| crystal | system | theory | remark | activation barrier, largest rise from a minimum to a saddle [eV] | transition state energy with respect to the isolated reactants [eV] |
|---|---|---|---|---|---|
| OH-terminated α-cristobalite SiO2(101), 4.9 single SiOH/nm² | reaction O-Mo(NtBu)2(NMe2)* + H2S → O-Mo(NtBu)2(SH)* + HNMe2 (co-reactant's ligand exchange; following O-H* + Mo(NtBu)2(NMe2)2 → O-Mo(NtBu)2(NMe2)* + HNMe2; the grafted Mo is bonded to one O of the surface), 1.63 nm² cell | RPBE//r²SCAN+rVV10 | r2SCAN+rVV10 missed its lab check on barriers | 0.36 | 0.37 |